formula; space group; case; theory; ε_s; measured
Bi2SiO5; Cmc21; -0.5% biaxial strain in the (100) plane; GGA-PBEsol; 31; unstrained Bi2SiO5 (orthorhombic, Cmc21): static permittivity 30